Computed values

DFT-r2SCAN gives Ga₄PN₃ (space group P4̄3m) (remark: doubtful: it includes the strain energy of another functional's geometry) an energy of mixing ΔE_mix (reference states: GaP and GaN, both in space group F4̄3m) of 214.2 meV atom⁻¹.

MACE-MPA-0 (machine-learned potential) predicts that a neutral missing Ge atom in Ge₂SiN₄ (space group I4̄2d) (relative to the pure elements, supercell of 28 atoms) has a formation energy E_f of 7.11 eV.